At the harmonic transition-state theory on RPBE//rev-vdW-DF2 level, the splitting of adsorbed SiCl2I2 into adsorbed SiCl2I and one iodine adatom on the silicon-terminated (210) face of TiSi (axis lengths b < c < a) (remark: an adsorbate has partly split; the barrier may be too low, as DFT didn't follow the whole path; it probably has a faster way to split) shows a log10(kf/s⁻¹) at 200 °C of 12.6, a log10(kf/s⁻¹) at 300 °C of 12.5 and a log10(kf/s⁻¹) at 400 °C of 12.5.